Computed values

Compound, Symmetry, Functional, Result
tetragonal V2TiSi2, "P4/mbm, tetragonal", GGA-PBEsol, lowest optical-branch frequency at the BZ center (negative for an imaginary mode) 120.7 cm-1; phonon-limited basal-plane resistivity at room temperature 44.44 uOhm cm; 300 K lattice-scattering resistivity along c 29.93 uOhm cm; e-ph coupling constant 0.202; electronic mean free path at room temperature 7.527 nm
trigonal CaSr2Se3, "P-3m1, trigonal", WC, harmonic mean of the directional hole effective masses 0.403 m_0